Crystal; Space group; System; Functional; Remark; Shortest distance from Se to its first shell of neighbours [Å]; Longest distance from Se to its first shell of neighbours [Å]
In₄AlGaSe₃S₃; Cm; -; PBE+D3(BJ); -; 2.647; 2.685
ordered MoS₀.₅Se₁.₅; P2/m; -; r2SCAN+D3(BJ); -; 2.519; 2.534
SeS2; C2; -; PBE+D3(BJ); -; 2.273; 2.416
ordered BiScSe₁.₅Te₁.₅; Cm; -; PBE+D3(BJ); -; 2.696; 3.219
HfSSe; Pm; -; PBE+D3(BJ); -; 2.649; 2.673
MoSeTe; Pm; -; rev-vdW-DF2; -; 2.539; 2.567
Ge7Se6Te; C2/m; at 3 GPa; r2SCAN meta-GGA; doubtful; 2.736; 2.832
triiron tetraselenide; C2/m; -; DFT (PBEsol); -; 2.331; 2.518
SbGaSe₂Te; Cm; -; PBE+D3(BJ); -; 2.574; 2.933
ordered MoSe₀.₂₅Te₁.₇₅; Pm; -; PBE+D3(BJ); -; 2.517; 2.523
BiSbSeTe2; Cm; -; PBE+D3(BJ); -; 2.847; 3.102
ordered GeS₀.₂₅Se₀.₂₅Te₀.₅; C2/m; -; DFT-LDA; -; 2.771; 2.775
kieserite-type MgH2SeO5; C2/c; -; DFT (PBE); -; 1.658; 1.684
OsSbSe; P21/c; -; DFT (PBEsol); -; 2.440; 2.731
α-GeSe; Pnma; -2.4% biaxial strain in the (100) plane; rev-vdW-DF2; doubtful; 2.588; 2.594